According to HSE06 on r2SCAN geometries, a Zn atom (bonded to 4 O; 3.50 Å from the defect) at an O vacancy holding one H (charge +1; as H on metal; the missing O was bonded to 1 In, 1 Ga and 1 Zn; nearest metals Zn at 1.9 Å, In at 2.1 Å, Ga at 2.7 Å, Zn at 3.4 Å and Zn at 3.4 Å) in reduced-density amorphous InGaZnO4 (ρ = 5.53 g cm⁻³) (remark: such values missed their lab check; a learned potential made the glass; includes a lasting rearrangement of the glass) has a zinc-67 quadrupolar coupling C_Q of 31.4 MHz.